Computed values

## α-cristobalite SiO2(101) surface with a single-silanol density of 4.9 nm⁻², reaction O-Sn(NMe2)3* + OH → O-Sn(NMe2)2(NMeCH2)* + H2O (hydrogen abstraction by a radical; following O-H* + Sn(NMe2)4 → O-Sn(NMe2)3* + HNMe2; the grafted Sn is bonded to one O of the surface), 1.63 nm² cell
r2SCAN+rVV10 results
remark: not checked against measurements; depends on whether the radical takes a hydrogen bond
transition-state energy relative to the separated reactants: -1.54 eV
reverse barrier from the adsorbed products: 0.29 eV